DFT results

Q: What does HSE06 give for ordered AuGaSe1.5Te0.5 [P3m1]?
A: The calculated energy band gap is 0.00 eV.

Q: What does rev-vdW-DF2 give for senarmontite (antimony trioxide)?
A: The calculated energy band gap is 2.92 eV.
Measurements on Sb2O3 (Fd-3m) find a band gap of 4.2 eV (senarmontite).

Q: What does PBE give for Pb2AlTaO6 [P4/mmm]?
A: The calculated energy band gap is 1.56 eV.

Q: What does RPBE give for L10 PtZn?
A: The calculated energy band gap is 0.00 eV.

Q: What does GW (G₀W₀@PBE) give for ScN [P63/mmc] (+0.75% biaxial strain in the (0001) plane)?
A: The calculated energy band gap is 1.60 eV.
As measured, unstrained ScN (Fm-3m) has a band gap of 0.9 eV.

Q: What does r2SCAN+D4 give for InBSb2 [R3m] (at 1.5 GPa)?
A: The calculated energy band gap is 0.00 eV.

Q: What does HSE06@PBE give for alpha-quartz SiO2 [P3221] (+1% biaxial strain in the (0001) plane, other dimensions held)?
A: The calculated energy band gap is 7.73 eV.
As measured, unstrained SiO2 (quartz, P3121) has a band gap of 9.0 eV (approximate).

Task: estimate the LDA result for BaPbHf2O6 [P4/mmm] (at 10 GPa).
Answer: calculated energy band gap 3.57 eV

Q: What does B3PW91 give for 4H diamond (carbon) (-0.8% uniaxial strain along [0001])?
A: The calculated energy band gap is 6.61 eV.
Experimentally, unstrained C (diamond, Fd-3m) has a band gap of 5.48 eV (298 K).

Q: What does GW (G₀W₀@LDA) give for InAl2P3 [P3m1] (+1.2% shear strain between [0001] and [1-100])?
A: The calculated energy band gap is 1.84 eV.

Q: What does HSE06@PBE give for an atomically thin sheet of GeNBr (on the lattice of SnNBr)?
A: The calculated energy band gap is 1.44 eV.

Q: What does HSE06@PBE give for Hf2ZrSe6 [P-3m1] (+0.8% biaxial strain in the (0001) plane)?
A: The calculated energy band gap is 1.00 eV.

Task: estimate the PBEsol result for orthorhombic sodium hydroxide.
Answer: calculated energy band gap 3.02 eV

Task: estimate the LDA result for AlBN2 [Pmmn] (at 3 GPa).
Answer: calculated energy band gap 3.22 eV

Q: What does WC give for Cd2SSe [P3m1]?
A: The calculated energy band gap is 0.61 eV.

Task: estimate the HSE06@PBE result for Na2SnCl6 [Fm-3m].
Answer: calculated energy band gap 3.68 eV